- Co2Ni2As3Te2 [R3m]: DFT-r2SCAN formation energy -0.21 eV per atom
- Ca2SiO4 [Pna21]: DFT-r2SCAN formation energy -3.31 eV per atom [measured: Ca2SiO4 (phase not stated): formation enthalpy -538 kcal/mol (298 K)]
- Cu2ZrBr6 [R-3]: vdW-DF-cx formation energy -0.85 eV per atom
- CaPd2Ge2 [I4/mmm]: r²SCAN+rVV10 formation energy -0.73 eV per atom
- Y6H8Se5 [R3m]: r²SCAN+rVV10 formation energy -1.42 eV per atom
- MnP-type NiGe: DFT-r2SCAN formation energy -0.26 eV per atom
- KNa2Sb [Fm-3m]: DFT-r2SCAN formation energy -0.59 eV per atom
- CoCuGa3 [P-3m1]: DFT-r2SCAN formation energy -0.19 eV per atom
- AcCuSi [P-6m2]: DFT-r2SCAN formation energy -0.59 eV per atom
- CaAuPb [P-6m2]: DFT-r2SCAN formation energy -0.67 eV per atom
- Mn2NiGe2 [P-6m2]: DFT-r2SCAN formation energy -0.24 eV per atom
- Cs3Rh6Pb10 [R-3m]: DFT-PBE formation energy -0.12 eV per atom
- RbAuTe [P63/mmc]: DFT-PBE formation energy -0.68 eV per atom
- BaThAu4 [P6/mmm]: r²SCAN+rVV10 formation energy -0.75 eV per atom
- La3Mg2Sb3O14 [Cm]: DFT-r2SCAN formation energy -2.68 eV per atom
- LaNi2Sn2 [P4/nmm]: DFT-r2SCAN formation energy -0.57 eV per atom